Calculated properties

| Crystal | Symmetry | System | Functional | Remark | Result |
|---|---|---|---|---|---|
| Ti2CoCu3Al2 | Pm | In substituting for Al (5-fold site), 12.5% In | HSE06 | - | electronic DOS in a window of about ±0.4 eV centered on the Fermi energy 0.417 states/eV per atom |
| orthorhombic ZrNb2Pt | Ama2, orthorhombic | - | r2SCAN-L | - | electronic DOS in a window of about ±0.4 eV centered on the Fermi energy 0.817 states/eV per atom |
| MoPt2Cu | P4/mmm | - | HSE06 | - | calculated energy gap 0.0 eV |
| Fe | P6/mmm | (11-20) surface, 9.5 Å film | PBEsol | doubtful | electronic DOS in a window of about ±0.2 eV centered on the Fermi energy 1.358 states/eV per atom; near-EF spin polarization -16.62 %; largest local magnetic moment (spin contribution) 2.152 μ_B |
| Mg7In | Fm-3m | Pb substituting for In, 1 in 8 | LDA | doubtful: it includes the strain energy of another functional's geometry | substitution energy 0.1 eV |
| monoclinic CdHg5STe5 | Cm, monoclinic | - | r2SCAN | - | lattice constant a 15.16 Å; cell length b 4.583 Å; c-axis length 12.85 Å |
| monoclinic Be2HgZnS4 | Cm, monoclinic | neutral mercury vacancy, supercell of 32 atoms | HSE06 | - | calculated largest energy gap near the Fermi level 2.659 eV; calculated E_LUMO − E_HOMO 0.000 eV |
| cubic RhPSe | P213, cubic | - | PBEsol | - | ΔEf -0.7 eV/atom |
| monoclinic Hf2Ti3C4 | C2/m, monoclinic | boron incorporated on the carbon sublattice (next to 1 Hf and 5 Ti), 1 out of 12 | r2SCAN | - | electronic DOS in a window of about ±0.4 eV centered on the Fermi energy 0.265 states/eV per atom |
| orthorhombic HfPd2Cu | Pmmn, orthorhombic | (100)-oriented surface, slab thickness = 9.1 Å | HSE06 | doubtful: it includes the strain energy of another functional's geometry | γ_surf 1.6 J/m² |
| hexagonal WNi3 | P63/mmc, hexagonal | (10-10)-oriented surface, slab thickness = 8.7 Å | HSE06 | - | calculated energy gap 0.0 eV |
| orthorhombic LaLuAl2O6 | Imm2, orthorhombic | neutral lutetium vacancy, supercell of 40 atoms | SCAN | - | total spin magnetic moment of the cell 3 μ_B; largest local magnetic moment (spin contribution) 0.482 μ_B |